First-principles data

| formula | symmetry | case | functional | remark | result |
|---|---|---|---|---|---|
| a-HfAl2O5 | - | one Kr atom, at one cell's bottleneck, in a ring of 5 Al and 5 O atoms, centred 1.17 Å from the nearest atom of the undisturbed glass, closest contact Kr to Al 2.48 Å | r2SCAN+rVV10 | not checked against measurements; a learned potential made the glass; bonds of the glass change; a lower path may be missing | permeation barrier (highest point on the lowest-barrier path through the glass, relative to the free gas) 5.99 eV; migration barrier from the lowest-energy site to the highest saddle point on the most favorable path through the glass 4.37 eV; ΔE_ZPE for the barrier to permeation 0.03 eV |
| amorphous SiO2 with a free OH density of 1.4 nm⁻² | - | etch step (*O)3Si(OH) + HF(g) + NH3(g) → (*O)3SiF + H2O(g) + NH3(g) (HF replacing OH, with NH3 as the proton's relay), Si site with initial Si-O bond lengths of 1.62, 1.63, 1.65 and 1.66 Å, cleavage of the 1.62 Å bond, 1.45 nm² surface cell | HSE06-D3(BJ)//r2SCAN+rVV10 | r2SCAN+rVV10 missed its lab check on barriers; a lower path may exist; one patch of a glass that a learned potential made; one site of one small amorphous model; the surface is metastable, as it has a lower form | E_act (adsorbed reactants → TS) 0.76 eV; saddle-point energy relative to the separated-reactant asymptote -0.67 eV; backward barrier from a reaction intermediate 0.44 eV; ΔE_overall (maximum of later-state minus earlier-state energy, incl. desorption) 1.07 eV |
| baddeleyite (zirconia) | - | substitutional C on the O site adjacent to substitutional Mg on the Zr site (C_O–Mg_Zr), charge 0, at a 3-fold site of O, C1 symmetry, local vibrational mode: the only one, mainly a stretch of O-C | DFT-r2SCAN | - | kinetic energy distribution (KED) fraction for the C atom in the defect 0.60; fractional contribution to the kinetic energy of the mode from one oxygen atom located 1.32 Å from the defect carbon 0.39 |
| the reaction AlFI2* → AlFI* + I* on Al-terminated NiAl(100) | - | - | harmonic transition-state theory on RPBE//rev-vdW-DF2 | no saddle, as the path falls straight to the products | log10 of the forward rate constant in s⁻¹ at 200 °C 13.0; log10 of the forward rate constant in s⁻¹ at 300 °C 13.0; log10 of the forward rate constant in s⁻¹ at 400 °C 12.9; base-10 logarithm of the per-site reverse rate constant in s⁻¹ at 300 °C and unit coverages 10.8; log₁₀ of the surface reaction probability per collision from the gas phase at 300 °C 0.0 |
| ordered In0.25Al0.75P | No. 215 | substitutional Hf on the Al site (Hf_Al), ordered phase of the alloy | DFT-HSE06 | a further charge may be stable; this method missed its lab check | most positive thermodynamically stable charge state 1 e; lowest stable charge state q 0.00 e |
| V_O near the Al2O3/GaAs(001) interface (Ga-terminated GaAs) | - | 4.7 Å into the amorphous Al2O3 from interface 2, the lower cation-terminated (001) face of GaAs against Al2O3, at a site bonded to 4 Al | TASK | one site in one model; includes a wider rearrangement of the stack; not converged with the cell's size; a lower structure may be missing; the same calculation in HSE06 missed its lab check | Et − Ev (+2/0), GaAs 1.16 eV |
| grain boundary diffusion of Cl along the Σ3(112)[1-10] symmetric tilt boundary of fcc Ir | - | - | RPBE | the same calculation in r2SCAN missed its lab check | energy of the segregated solute minus that at its most stable site in bulk Ir -1.47 eV |
| alpha-alumina | No. 167 | interstitial Fe atom (Fe_i), neutral defect with 2 unpaired electrons, concentration 1 × 10²⁰ cm⁻³, directionally averaged | r2SCAN + T-matrix and Boltzmann transport | this method missed its lab check; leaves out scattering by the defect's spin or reorientation; may not be converged in the phonon mesh | phononic thermal conductivity kph at 200 K 39.7 W/m-K; phononic thermal conductivity kph at 400 K 20.0 W/m-K; phononic thermal conductivity kph at 600 K 14.0 W/m-K |
| H-terminated Si(100)-(2×1) with one H per dimer atom | - | reaction Si-H* + AlMe2Cl → Si-Me* + AlHMeCl (ligand's swap with surface hydrogen), A_cell = 1.18 nm² | HSE06-D3(BJ)//r2SCAN+rVV10 | its k-points omit Γ, so the gap may be too wide | slab LUMO energy relative to vacuum after the reaction step (any gaseous product removed) -3.22 eV |
| bare W(110) | - | one impact of a neutral 75 eV Ar atom, incident along the normal, aimed at a point 0.1 Å from the highest W atom, on a line that passes 0.10 Å from W at the top and 1.48 Å from W 2.1 Å below the top, slab at 0 K | r2SCAN molecular dynamics | one trajectory, not a mean | maximum depth d_max of Ar below the topmost host atom (negative above it) -1.15 Å; nearest approach of the impinging particle to any tungsten atom 1.23 Å; energy of the most energetic W recoil in the target 38.63 eV |
| bare β-Si3N4(0001) | - | F atom (in F3W; bonded to W; one of 2 alike) of the adsorbed product of the step WF5* → WF4* + F* (earlier: WF6 dissociates at its bond to F), coverage 0.67 per nm² | r2SCAN ΔSCF on r2SCAN+rVV10 geometries | not checked against measurements; the surface is metastable, as it has a lower form; the product may have lower forms; less sure, as electrons probably drifted into a level that the hole pulls down | F 1s BE shift (reference: F attached to W in WF6 vapor) -3.64 eV; final-state relaxation contribution to the F 1s chemical shift from fluorine bonded to tungsten in the free WF6 molecule -1.80 eV |
| Nb4N3 | No. 139 | In diffusion via vacancies, replacing niobium, with a niobium-site vacancy as its partner | PBEsol on r2SCAN geometries | the same calculation in r2SCAN missed its lab check | Q at fixed vacancy concentration 3.21 eV |
| alpha-beryllium oxide | - | substitutional B on the Be site adjacent to substitutional B on the Be site (B_Be–B_Be), charge 0, C1 symmetry, local vibrational mode: the 2nd highest of 2, shared by the defect's B and B | DFT-r2SCAN | may lie within the host's longitudinal optical band | proportion of the vibrational mode's kinetic energy carried by the defect B with the larger separation from its closest O 0.43; E_kin(atom)/E_kin(mode) for the defect B closer to its nearest O 0.15; fractional contribution to the kinetic energy of the mode from one oxygen atom located 1.50 Å from the defect boron 0.07; fractional contribution to the kinetic energy of the mode from one oxygen atom located 1.51 Å from the defect boron 0.04; fractional contribution to the kinetic energy of the mode from one oxygen atom located 1.40 Å from the defect boron 0.04; polar angle of the atomic motion, measured from c, for the defect B with the larger minimum B–O separation 76 deg |
| amorphous InGaZnO4 (cooled at 3 K/ps) | - | Ga atom (bonded to 4 O; to 5 O without the defect; 2.43 Å from the defect) at an O vacancy (charge +2; the missing O was bonded to 2 Ga and 2 Zn; nearest metals Ga at 2.1 Å, Zn at 2.2 Å, Zn at 2.3 Å, Ga at 2.4 Å and In at 3.4 Å) | HSE06 on r2SCAN geometries | such values missed their lab check; a learned potential made the glass; the sign means little, as η is near 1 | gallium-71 quadrupolar coupling C_Q -13.7 MHz |
| dissociation of adsorbed SiCl4 into SiCl3* and Cl* on the Ni/Si-terminated (111) surface of NiSi at a Cl precoverage of 6.9 nm⁻² | - | slab cell with a surface area of 1.16 nm² | rev-vdW-DF2 | the saddle has no imaginary mode on a rigid slab; the saddle is mainly another motion than the bond's breaking | d(Si–Cl) at the transition state for the bond being cleaved 3.25 Å; Bader charge on the adsorbate in the transition state (net) -0.72 e; ZPE correction to Ea,fwd -0.03 eV |
| amorphous In2O3 | - | O atom (bonded to 4 In; 3.52 Å from the defect) at two interstitial H from a split H2 (charge 0; as one H on metal and a hydroxyl; the metals nearest to either H are In at 1.9 Å, In at 2.1 Å, In at 2.6 Å, In at 2.6 Å and In at 3.1 Å) | DFT-r2SCAN | such values missed their lab check; a learned potential made the glass; includes a lasting rearrangement of the glass | nuclear quadrupole coupling constant C_Q of ¹⁷O -3.14 MHz; EFG tensor asymmetry 0.13 |
| monolayer SnSSe on monolayer SnSe2, Se-Sn-S from the bottom, in AbC CbA stacking | - | sites labeled bottom to top, uppercase for anions and lowercase for cations, strained to the same lattice parameter | r2SCAN+rVV10 | not checked against measurements | E_tot − E_tot(AbC AcB stacking) 84.35 meV per unit cell; d_int (distance between the layers' facing atomic planes) 3.908 Å; electrostatic potential jump from the vacuum below to the vacuum above -294.8 mV |
| an N dangling bond (backed by two Si) near the interface of Si3N4 on GaN(1-100) | - | 1.5 Å into the amorphous Si3N4 from interface 1 | HISS | one site in one model; shallow levels aren't counted | charge state with minimum formation energy at the GaN VBM 1 e; stable charge state at the CBM of GaN -1 e |
| gas-phase protolysis Ni(CH2CHCH2)Cp + CH3SH → Ni(CH2CHCH2)(CH3S) + CpH | - | - | PBE0-D3(BJ)//ωB97X-D3(BJ) | the same calculation in ωB97M-V missed its lab check on transition metals' reaction enthalpies | ΔH_rxn at 298 K 75.1 kJ mol⁻¹ |
| a shorted capacitor of wurtzite Al0.67Sc0.33N (0001) between Ti-ended TiN(111) electrodes | - | 8 cation planes thick, ordered alloy with zigzag chains of the rarer cation, rock-salt TiN strained to fit the film, abrupt single-domain model, with Hf in place of all the outermost cations at its top interface, polarized away from the top interface | LDA on r2SCAN+rVV10 geometries | the same calculation in HSE06 missed its lab check; the electrode is strained by up to 5.6% | conduction-band offset from the electrode Fermi level (P away from the interface) 0.52 eV; Φn (P pointing toward the interface) 1.49 eV; φBp at the interface where P points from the electrode into the film 2.37 eV; depth of the valence-band maximum below the electrode Fermi level (P toward the interface) 1.40 eV |
| OsAl | No. 221 | substitutional Ca on the Al site (Ca_Al) | DFT-r2SCAN | not checked against measurements | heat of solution of calcium (references: bulk Ca and bulk Al) 3.96 eV |
| amorphous indium gallium zinc oxide with an atomic ratio of In:Ga:Zn = 1:3:2 | - | Zn atom (neighbours O at 1.97, 2.02 and 2.12 Å; H at 1.61 Å; nearest metal Ga at 2.86 Å; 1.61 Å from the defect) at an O vacancy holding two H (charge 0; as two H on metals; the missing O was bonded to 1 Ga and 3 Zn; nearest metals Zn at 1.7 Å, Zn at 2.0 Å, Ga at 2.3 Å, Zn at 2.9 Å and Ga at 3.2 Å) | HSE06 ΔSCF on r2SCAN geometries | not checked against measurements; a learned potential made the glass | Zn 2p XPS binding energy shift vs. the mean over Zn atoms in the defect-free film 0.67 eV |
| GaAs(110) (clean surface) | - | surface As atom (bonded to Ga, and to F and Cl of the adsorbate; 2.0 Å above the adsorbate-free surface's top heavy atom) beside reacted ClF3 (split into Cl (on As), F (on As) and 2 × F (on Ga)), coverage 0.74 × 10¹⁴ cm⁻² | HSE06 ΔSCF on r2SCAN+rVV10 geometries | its lab check passed, but had no case like this; other products may be lower | binding energy offset of the arsenic 3d5/2 photoemission peak from the substrate's own peak 2.20 eV |
| H2O adsorbed on Mo(110) precovered with 1.1 PhMe per nm² | - | slab cell with a surface area of 1.75 nm² | rev-vdW-DF2 | this method missed its lab check on clean surfaces; the clean surface's cell may differ in width | shift in adsorption energy vs. the clean surface (positive if weaker) 0.05 eV |